Computed values

Formula  Space group  System  Method  Remark  Result
K3Na2LiTeO6  Cc  electrons  r²SCAN with spin–orbit coupling  -  Seebeck coefficient at 600 K (doping 1e+18 per cm³) -486 μV/K; Seebeck coefficient at 600 K (doping 1e+19 per cm³) -290 μV/K; Seebeck coefficient at 600 K (doping 1e+20 per cm³) -119 μV/K
TiGeO3  I4/m, #87  electrons  r²SCAN+U with spin–orbit coupling  -  Seebeck coefficient at 600 K (doping 1e+18 per cm³) -613 μV/K; Seebeck coefficient at 600 K (doping 1e+19 per cm³) -415 μV/K; Seebeck coefficient at 600 K (doping 1e+20 per cm³) -223 μV/K; Seebeck coefficient at 600 K (doping 1e+21 per cm³) -55 μV/K
scotlandite (PbSO3)  -  electrons  HSE06 with spin–orbit coupling  -  Seebeck coefficient at 600 K (doping 1e+18 per cm³) -683 μV/K; Seebeck coefficient at 600 K (doping 1e+19 per cm³) -485 μV/K; Seebeck coefficient at 600 K (doping 1e+20 per cm³) -294 μV/K; Seebeck coefficient at 600 K (doping 1e+21 per cm³) -137 μV/K
PdSO4  C2/c, #15  holes  r²SCAN with spin–orbit coupling  The undoped crystal's own electrons and holes change the coefficient by 10 μV/K or more up to 10¹⁸ per cm³ at 900 K, and the second set's often at heavier doping and lower temperature too. Those values hang on the gap, and on giving electrons and holes the same relaxation time. r2SCAN usually makes a gap too narrow. HSE06 gives these bands a gap of 3.15 eV; The holes are so heavy that they may hop rather than move in bands, which the calculation assumes  Seebeck coefficient at 600 K (doping 1e+18 per cm³) 818 μV/K; Seebeck coefficient at 600 K (doping 1e+19 per cm³) 620 μV/K; Seebeck coefficient at 600 K (doping 1e+20 per cm³) 421 μV/K; Seebeck coefficient at 600 K (doping 1e+21 per cm³) 221 μV/K
BaAu2SnSeS3  P1, #1  holes  r²SCAN with spin–orbit coupling  The undoped crystal's own electrons and holes change the coefficient by 10 μV/K or more up to 10¹⁸ per cm³ at 900 K, and the second set's often at heavier doping and lower temperature too. Those values hang on the gap, and on giving electrons and holes the same relaxation time. r2SCAN usually makes a gap too narrow. HSE06 gives these bands a gap of 1.42 eV  Seebeck coefficient at 600 K (doping 1e+18 per cm³) 536 μV/K; Seebeck coefficient at 600 K (doping 1e+19 per cm³) 339 μV/K; Seebeck coefficient at 600 K (doping 1e+20 per cm³) 155 μV/K; Seebeck coefficient at 600 K (doping 1e+21 per cm³) 38 μV/K
low-temperature Ru2Ge3  -  holes  HSE06  -  Seebeck coefficient at 600 K (doping 1e+18 per cm³) 412 μV/K; Seebeck coefficient at 600 K (doping 1e+19 per cm³) 222 μV/K; Seebeck coefficient at 600 K (doping 1e+20 per cm³) 80 μV/K
TlTmSe2  R-3m, #166  holes  HSE06  -  Seebeck coefficient at 600 K (doping 1e+18 per cm³) 426 μV/K; Seebeck coefficient at 600 K (doping 1e+19 per cm³) 235 μV/K; Seebeck coefficient at 600 K (doping 1e+20 per cm³) 85 μV/K
cotunnite-type ThS2  -  holes  HSE06 with spin–orbit coupling  -  Seebeck coefficient at 600 K (doping 1e+18 per cm³) 606 μV/K; Seebeck coefficient at 600 K (doping 1e+19 per cm³) 411 μV/K; Seebeck coefficient at 600 K (doping 1e+20 per cm³) 240 μV/K; Seebeck coefficient at 600 K (doping 1e+21 per cm³) 107 μV/K